DFT results

crystal & space group & case & functional & remark & result \\
\hline
CsRbPdBr5Cl & Imm2 & - & DFT (r2SCAN) & doubtful & hole mass (harmonic mean over directions) 1.194 m_e \\
Sr2HfTiO6 & Amm2 & uniaxial [100] strain of +2.4% & DFT (r2SCAN) & doubtful & hole mass (harmonic mean over directions) 1.464 m_e \\
Ba2TiSnO6 & P4/mmm & - & DFT (PBE) & doubtful & hole mass (harmonic mean over directions) 1.164 m_e \\
SbI3Cl8 & P-1 & uniaxial [100] strain of +1% & PBE+D3(BJ) & doubtful & hole mass (harmonic mean over directions) 3.196 m_e \\
GaPO4 (gallium phosphate) & C222_1 & - & DFT-LDA & - & hole mass (harmonic mean over directions) 3.422 m_e \\
orthorhombic zinc germanium nitride & - & +1.5% (001) biaxial strain & DFT (PBEsol) & - & hole mass (harmonic mean over directions) 0.416 m_e; energy relative to the unstrained cell 5.678 meV/atom; mean in-plane stress, positive in tension 5.647 GPa \\
zircon-type scandium phosphate & - & -0.5% (001) biaxial strain & DFT-LDA & - & hole mass (harmonic mean over directions) 2.056 m_e; energy relative to the unstrained cell 0.511 meV/atom; mean in-plane stress, positive in tension -1.640 GPa \\
GeSi2O6 & C2 & - & DFT (PBEsol) & doubtful & hole mass (harmonic mean over directions) 3.532 m_e \\
ZrSn2S6 & C2/m & -2.25% (001) biaxial strain & r²SCAN+D3(BJ) & - & hole mass (harmonic mean over directions) 0.522 m_e; energy relative to the unstrained cell 12.21 meV/atom; mean in-plane stress, positive in tension -3.834 GPa \\
CsLuC2O6 & C2/c & uniaxial [100] strain of +1% & DFT (r2SCAN) & doubtful & hole mass (harmonic mean over directions) 2.961 m_e \\
SnSi5C6 & Cm & uniaxial [001] strain of -0.75% & DFT (PBE) & - & hole mass (harmonic mean over directions) 0.720 m_e; energy relative to the unstrained cell 1.035 meV/atom; uniaxial stress, positive in tension -3.662 GPa \\
Mg8S4Se3Te & P3m1 & - & DFT (r2SCAN) & - & hole mass (harmonic mean over directions) 0.491 m_e \\
B1 rubidium hydride & - & -0.75% (001) biaxial strain & DFT (PBE) & - & hole mass (harmonic mean over directions) 0.941 m_e; energy relative to the unstrained cell 0.299 meV/atom; mean in-plane stress, positive in tension -0.213 GPa \\
HgZn3S4 & P3m1 & -1.5% (0001) biaxial strain & DFT (PBEsol) & - & hole mass (harmonic mean over directions) 0.365 m_e \\
BaCaW2O8 & I-4 & under 15 GPa pressure & DFT-LDA & - & hole mass (harmonic mean over directions) 1.652 m_e \\
BiTaC2 & R3m & - & DFT (PBEsol) & - & hole mass (harmonic mean over directions) 0.663 m_e \\
Mo4SeS7 & Cm & +1.5% biaxial strain in the (001) plane & GFN1-xTB (tight binding) & doubtful: it relaxed to a cell whose proportions differ from the given one's by over 8% & hole mass (harmonic mean over directions) 1.263 m_e; energy relative to the unstrained cell 2.312 meV/atom; mean in-plane stress, positive in tension 1.288 GPa \\
Pb2SnSe4 & Ama2 & - & AM05 & - & hole mass (harmonic mean over directions) 0.614 m_e \\
PbCd3Se4 & R3m & - & DFT (PBEsol) & - & hole mass (harmonic mean over directions) 0.721 m_e \\
half-Heusler TaFeSb & F-43m & - & LDA+SOC & - & hole mass (harmonic mean over directions) 1.005 m_e \\
GaB3N2P2 & Pmm2 & - & PBEsol+D3(BJ) & - & hole mass (harmonic mean over directions) 0.351 m_e \\
SnGeSe2 & P2_1/m & - & PBE+SOC & - & hole mass (harmonic mean over directions) 0.246 m_e \\
Li2TaNbO6 & R-3 & - & DFT (PBE) & - & hole mass (harmonic mean over directions) 1.792 m_e \\
Ta3VO10 & Pm & -1.5% (001) biaxial strain & DFT (PBEsol) & - & hole mass (harmonic mean over directions) 2.469 m_e; energy relative to the unstrained cell 7.987 meV/atom; mean in-plane stress, positive in tension -6.086 GPa \\